{"formula": "cubic SrZrO₃", "sg": "Pm-3m", "xc": "LDA", "Poisson's ratio ν_H in the Hill approximation": 0.264, "longitudinal sound velocity v_l (polycrystalline) [km/s]": 7.513, "S-wave velocity of the polycrystalline material [km/s]": 4.252, "Debye characteristic temperature from elastic data [K]": 586.8, "experiment": "SrZrO3 (Pnma): Poisson's ratio 0.25"}
{"formula": "YP", "sg": "Fm-3m", "xc": "r2SCAN", "Poisson's ratio ν_H in the Hill approximation": 0.211, "longitudinal sound velocity v_l (polycrystalline) [km/s]": 6.370, "S-wave velocity of the polycrystalline material [km/s]": 3.854, "Debye characteristic temperature from elastic data [K]": 446.5}